Cu2InS3 (Fdd2, orthorhombic)
functional: hybrid DFT (HSE06)
computed band gap Eg: 0.0 eV

IrPd3Y4 (P4/mmm, tetragonal)
functional: DFT (r2SCAN)
computed band gap Eg: 0.0 eV